| Crystal | Space group | System | Theory | Remark | Energy relative to the Imm2 ordering [meV/atom] |
|---|---|---|---|---|---|
| SnPb2STe2 | C2/m | C2/m ordering | MS1 | doubtful: it includes the strain energy of another functional's geometry | -0.971 |
| CsRbCd2SbAs | P4mm | - | LDA | doubtful: it includes the strain energy of another functional's geometry | 4.077 |